{"formula": "Zr₃HfPb₄S₁₂", "sg": "Pm, No. 6", "xc": "v2-sregTM", "computed lowest direct band-gap energy E_dir [eV]": 1.465}